- Hf$_3$Pt$_4$Sb$_4$ [I$\bar{4}$2m, #121]: DFT-r2SCAN bulk modulus 128 GPa
- CaTi(PO$_4$)$_2$ [C2/c, #15]: r2SCAN shifted to the HSE06 gap refractive index at long wavelengths 1.81, electronic permittivity 3.27, refractive index at 589 nm 1.85, birefringence at long wavelengths 0.071, birefringence at 589 nm 0.083, Abbe number 28